Computed values

* tetragonal Y3Ge2 (No. 127): r²SCAN+D3(BJ) V/N 24.1 Å3/atom
* Rh4NiZn, (100) film, about 13 Å thick (on the ordered crystal's own axes): hybrid DFT (HSE06) work function φ 4.85 eV
* Ti4C3N (Pm-3m), S substituting for N, 1 in 4: DFT (PBEsol) (remark: doubtful) substitution energy 2.16 eV
* rhombohedral PtCu3Al (No. 160), neutral Cu vacancy (next to 3 Al and 9 Cu), 35-atom host supercell: r²SCAN-L mean density of states in a window of roughly ±0.4 eV centred on E_F 0.403 states/eV per atom